Compound, Space group, Case, Method, Remark, Result
amorphous gallium zinc oxide with an atomic Ga:Zn ratio of 2:1, -, "Ga atom (with a share of the trapped electrons; neighbours O at 1.86, 1.88 and 1.96 Å; nearest metal Ga at 2.46 Å; 1.48 Å from the defect) at an O vacancy (charge 0; the missing O was bonded to 3 Ga; nearest metals Ga at 1.5 Å, Ga at 1.9 Å, Ga at 2.2 Å, Ga at 3.1 Å and Zn at 3.4 Å)", r²SCAN, a learned potential made the glass; includes a lasting rearrangement of the glass, excess s-electron population in the atomic sphere over that of the same atom in the absence of the defect 0.11
isolated aluminum adatom on the (0001) surface of cobalt subjected to 3% tensile biaxial strain, -, -, transition-state theory on r2SCAN+rVV10 with RPBE's prefactor, "not checked against measurements; only a scale, as the barrier is under 3 kT", k_hop per path along the easiest direction (T = 400 °C) 1.5e+11 s⁻¹
bare Al(111) slab, -, "F atom (bonded to 2 Al of the surface; one of 2 alike) of reacted ClF3 (split into Cl (on Al) and 3 × F (on Al)), coverage = 0.91/nm2", r2SCAN on r2SCAN+rVV10 geometries, other products may be lower, "ground-state q_Bader(F) -0.96 e; QTAIM charge of F in the presence of the core hole, including the hole's charge -0.17 e; Bader electrons gained by the adsorbate upon core-hole creation (overestimates the charge transfer) 0.24; range of initial-state F 1s core-level shifts among like atoms (max − min) 0.34 eV"
gas-phase ligand exchange between PtH(CH3)(CO)2 and BH3 to form PtH2(CO)2 and BH2CH3, -, -, PBE0-D3(BJ)//ωB97X-D3(BJ), not checked against measurements, "Δ‡H at 298 K (singlet PES, referenced to separated reactants) -10.1 kJ mol⁻¹"
cubic diamond (C), -, "Ge_C-O_C associate, charge state +1, total spin 1/2, point group approx. Cs", PBEsol on HSE06 geometries, -, total carbon spin population 0.90 electrons; total germanium spin population 0.01 electrons; total oxygen spin population 0.09 electrons
third intermediate in the aqueous cleavage of the Si-O bond of SiF3-OSn(OH)3 (a cluster model of a silicate of Sn) by HF2⁻, -, "3 further explicit waters, etchant at 1 mol/L, associative path; at this point: adduct", ωB97M-V/SMD//B3LYP-D4, -, Wiberg bond order between the central Si and the leaving O 0.46; net atomic charge of the silicon centre from intrinsic atomic orbitals 1.99 e; leaving-oxygen IAO charge -0.84 e
"breaking of the Ge-O bond of Ge(OH)3-OH in water by H2O2, whose O-O bond survives", -, "plus 3 explicit H2O, etchant conc. 1 M, proceeding associatively", LC-ωPBE-D3(BJ)/SMD//B3LYP-D4, "this method missed its lab check; in ωB97M-V/SMD it lies below a neighboring minimum, so is no barrier from that side", "ΔG_TS1 referenced to the separate reactants (Ge–O bond making and H transfer, T = 25 °C) 53.7 kJ mol⁻¹"
gas-phase dissociative electron attachment e⁻ + V(SMe)4 → V(SMe)3 + SMe⁻, -, -, r2SCAN-D4//ωB97X-D3(BJ), not checked against measurements, thermodynamic threshold (T = 0 K) 1.20 eV
the aqueous cleavage of the Mo-O bond of MoO2(OH)-OMoO2OH (a cluster model of MoO3) by acid hydrolysis with H3O⁺, -, "1 further explicit water, etchant at 1 mol/L, hydrolysis", LC-ωPBE-D3(BJ)/SMD//B3LYP-D4, "this method missed its lab check; rough, as its top isn't a saddle; the metal has fewer neighbors than in many solids, so may react far more easily than its film; the metal may hold too few waters; with so few waters the barrier may be far off; ωB97M-V's barriers on metals are below measured ones; forms with a further bridge, which can be much lower, were left out", Gibbs energy of activation at 25 °C taken as the largest increase from the reactants or any preceding minimum 53.5 kJ mol⁻¹; log10 of the per-bond transition state theory rate in s⁻¹ at 25 °C in 1 M etchant 3.4
amorphous indium gallium oxide with an atomic In:Ga ratio of 2:1, -, "O atom (neighbours Ga at 2.08 Å (which has 5 O), In at 2.17 Å (4 O), In at 2.25 Å (5 O), In at 2.32 Å (6 O); 3.05 Å from the defect) at an O vacancy (charge +2; the missing O was bonded to 3 In; nearest metals In at 2.3 Å, In at 2.6 Å, Ga at 2.9 Å, In at 3.3 Å and Ga at 3.4 Å)", LAK with a full core hole on r2SCAN geometries, such values missed their lab check; a learned potential made the glass, O K-edge absorption onset shift relative to the same atom without the defect -0.04 eV; O K-edge XAS centroid shift vs. the same atom in the defect-free structure -0.28 eV
Ir interstitial in a-Na2Si2O5, -, "ground-state site in each structural model, averaged over models", r²SCAN, not checked against measurements; a learned potential made the glass, (+2/+3) triple donor level above the valence band 0.56 eV; (+1/+2) double donor level above the valence band 2.18 eV; (0/+1) donor level above the valence band 2.46 eV; (-1/0) acceptor level above the valence band 3.02 eV
amorphous indium zinc oxide with an atomic In:Zn ratio of 5:1, -, "In atom (bonded to 5 O at 2.03 to 2.29 Å), quenched, defect-free, sample ID 3", r²SCAN, "such values missed their lab check, which had only other elements; a learned potential made the glass", C_Q (e²qQ/h) of ¹¹⁵In -407 MHz; quadrupole asymmetry parameter η 0.53
WF6 adsorbed on amorphous Ta2O5 with 4.7 OH per nm², -, "coverage 0.79 per nm², intact", HSE06-D3//r2SCAN+rVV10, "not checked against measurements; one small patch, and a learned potential made the glass; the surface is metastable, as it has a lower form", ΔE_ads (negative means binding) -1.23 eV
gas-phase protolysis W((CH3)3CN)2(N(CH3)2)2 + HCOOH → W((CH3)3CN)2(N(CH3)2)(HCOO) + HN(CH3)2, -, -, ωB97X-D3(BJ), -, reaction entropy change ΔS at 298 K and a pressure of 1 bar -5.5 J/(mol K); vibrational zero-point term in Δ_rH 4.1 kJ mol⁻¹
one F atom replacing one O atom in amorphous In-Ga-Zn oxide (In:Ga:Zn atomic ratio 4:2:3), -, avg. over sites, HSE06 (relaxed in HSE06), a learned potential made the glass; not checked against measurements; a lower hop is often missed; one hop doesn't show how mobile it is, "lowest F hopping barrier, q = +1 1.67 eV"
β-Si3N4(0001) surface terminated with 6.0 F and 6.0 NH per nm², -, "etch step (*N)2SiF2 + Cl(g) → (*N)SiClF2 + *N• (Cl• breaking the Si-N back bond, from the Si side; once the site has reacted with 1 HF; the site also has a dative bond to *NH2), 1.50 nm² supercell", HSE06-D3(BJ)//r2SCAN+rVV10 with a CCSD(T) cluster correction, this method missed its lab check on barriers; any barrier to the etchant's arrival is left out; other bonds change too; semilocal DFT tends to lower or remove radicals' barriers; the saddle covers only a later part of the step; the saddle covers only part of the step; the saddle may be that of another motion, "transition-state energy relative to the final state, E_TS − E_FS 0.64 eV"
amorphous indium gallium oxide with an atomic In:Ga ratio of 1:5, -, "O atom (neighbours Ga at 1.96 Å (which has 4 O), Ga at 1.97 Å (4 O), In at 2.18 Å (5 O), In at 2.38 Å (6 O); 2.25 Å from the defect) at an O vacancy (charge +2; the missing O was bonded to 1 In and 2 Ga; nearest metals Ga at 2.1 Å, In at 2.3 Å, Ga at 3.1 Å, Ga at 3.5 Å and In at 3.6 Å), 1 eV broadening applied, energy calibrant: measured ZnO peak", r2SCAN with half a core hole, not checked against measurements; a learned potential made the glass, "σ_peak (O K-edge absorption, 1st of 3 peaks) 1.88 Mb; cross section at the 2nd of 3 maxima in the O K-edge NEXAFS 0.84 Mb; O K-edge XAS peak height (absolute cross section, 3rd of 3 peaks) 0.69 Mb"
hydroxylated monoclinic ZrO2(001) (7.5 nm⁻² bridging OH), -, "etch step *Zr + *OH + HF(g) + NH3(g) → *Zr-F + H2O(g) + NH3(g) (HF turning OH into H2O, with NH3 as the proton's relay), cell area 1.07 nm²", rev-vdW-DF2//r2SCAN+rVV10, not checked against measurements, co-adsorption energy of the two reactant molecules (negative if bound) -1.24 eV; reaction energy from separated reactants to separated products 0.25 eV
gas-phase dissociative ionization e⁻ + YCl3(PMe3) → YCl2(PMe3) + Cl⁺ + 2 e⁻, -, -, PBE0-D3(BJ)//ωB97X-D3(BJ), not checked against measurements, thermodynamic threshold (T = 0 K) 18.69 eV
"initially bare m-WO3(001) at an oxygen replacement density of 2.8 nm⁻², with 2 F taking the place of each O", -, 1.08 nm² supercell, r2SCAN+rVV10, -, "valence band edge of the top half of the slab, referenced to the vacuum level -9.19 eV; CBM of the slab's upper half vs. vacuum -7.13 eV"
gaseous AsOBr3, -, name: tribromooxoarsenic, binary-encounter-Bethe (BEB) theory on G0W0 levels//ωB97X-D3(BJ), not checked against measurements, electron collisional ionisation rate coefficient in a Maxwellian plasma with kT_e = 2 eV 3.6e-16 m³/s; electron collisional ionisation rate coefficient in a Maxwellian plasma with kT_e = 3 eV 3.4e-15 m³/s; electron collisional ionisation rate coefficient in a Maxwellian plasma with kT_e = 5 eV 2.4e-14 m³/s; electron collisional ionisation rate coefficient in a Maxwellian plasma with kT_e = 10 eV 1.2e-13 m³/s
amorphous gallium zinc oxide with an atomic Ga:Zn ratio of 1:2, -, "Zn atom (bonded to 4 O; 3.53 Å from the defect) at an O vacancy (charge 0; the missing O was bonded to 2 Ga and 2 Zn; nearest metals Ga at 1.5 Å, Zn at 1.5 Å, Ga at 1.9 Å, Zn at 2.9 Å and Ga at 3.5 Å)", LAK on r2SCAN geometries, such values missed their lab check; a learned potential made the glass, nuclear quadrupole coupling constant C_Q of ⁶⁷Zn 36.4 MHz
the gas-phase protolysis GaH2(C2H5) + H2 → GaH3 + C2H6, -, -, ωB97X-D3(BJ), -, reaction entropy change ΔS at 298 K and a pressure of 1 bar 2.7 J/(mol K); vibrational zero-point term in Δ_rH 15.7 kJ mol⁻¹
activated complex in the gas-phase protolytic reaction between WClF5 and HCl that yields WCl2F4 and HF, -, reaction path with spin multiplicity 1, ωB97X-D3(BJ), -, forming H–F bond length 1.23 Å; BO_Mayer(H–F) of the forming bond 0.34
Sb on W's site in amorphous W4N, -, mean over sites, PBEsol on r2SCAN geometries, not checked against measurements; a learned potential made the glass; only 2 sites gave a value; sites were chosen for an easy hop of the host's atom, "binding energy of the solute–V_W pair at neighbouring sites (positive = bound) 0.92 eV; migration barrier into a neighboring W vacancy 0.41 eV; ΔE_a vs W self-diffusion, vacancy hop (barrier difference − binding) -1.35 eV"
CTa, "Fm-3m, cubic", "vacancy-mediated migration of Fe, substitutional on the C site, paired with V_C", r²SCAN, not checked against measurements, "vacancy–solute binding energy, positive for attraction 0.08 eV"
Al3Ni2, "P-3m1, trigonal", "Ni2Al3-type (D5₁₃), [10-10] uniaxial-stress tension", r²SCAN, -, energy relative to the unstrained structure at 15% tensile strain 150.5 meV atom⁻¹; energy relative to the unstrained structure at 17.5% tensile strain 190.2 meV atom⁻¹; energy relative to the unstrained structure at 20% tensile strain 229.7 meV atom⁻¹; energy relative to the unstrained structure at 22.5% tensile strain 267.7 meV atom⁻¹
4H-CSi, -, "Si_C-F_i associate, lowest formation energy configuration for each q", r²SCAN, not checked against measurements, "lowest of the three principal elastic dipole components, charge -1, Fermi level pinned to the VBM (positive = lattice dilation) 30.8 eV; middle principal elastic dipole moment at charge -1, Fermi level at VBM (sign convention: positive expands the crystal) 32.9 eV; P_1 in the -1 charge state for E_F = E_v (elastic dipole principal values ordered P_1 ≥ P_2 ≥ P_3, positive for dilatation of the crystal) 39.0 eV"
Ge at the Σ5 (001) twist grain boundary in fcc Rh, -, one solute atom per 0.72 nm², GGA-PBEsol, only its sign in r2SCAN was checked against measurements, "Rice-Wang change in work of separation per solute atom, solute left in its as-cleaved position (negative if embrittling) -0.45 eV"
interstitially incorporated H in amorphous In–Ga–Sn–Zn–O (atomic ratio In:Ga:Sn:Zn = 2:1:1:2), -, "145-atom supercell, sample 1", HISS + transition-state theory with r2SCAN prefactors, "a learned potential made the glass; the activation energy is too high, to judge by measurements on In-Ga-Zn oxides", "E_a from an Arrhenius fit of the defect diffusivity over 100–400 °C, charge state +1 1.52 eV; log10 of the pre-exponential factor of the diffusion coefficient in cm²/s, q = +1, from 100 to 400 °C -1.0"
cassiterite (O2Sn), -, "Ga_Sn, defect charge of -1", HSE06 (partly with r2SCAN force constants) + T-matrix, not checked against measurements; the defect's scattering is probably a little low; a charged defect's resonance can depend on the cell's size, "lowest resonant phonon-scattering frequency, sharp or broad, from the scattering phase shifts 4.2 THz"
reaction Si3H8* → SiH3SiH2SiH2* + H* on Si-terminated CoSi2(111) precovered with 2.7 Me-amd per nm², -, "1.49 nm² cell, Me-amd: N,N'-dimethylacetamidinate", harmonic transition-state theory on optB88-vdW//rev-vdW-DF2, the same calculation in rev-vdW-DF2 missed its lab check on clean surfaces' barriers; the layer has a lower arrangement that the search missed, "decadic logarithm of the forward rate coefficient in s⁻¹ at 200 °C 3.0; decadic logarithm of the forward rate coefficient in s⁻¹ at 300 °C 4.5; decadic logarithm of the forward rate coefficient in s⁻¹ at 400 °C 5.5; log10 of the reactive sticking coefficient at 300 °C, neglecting site blocking by the layer -6.6"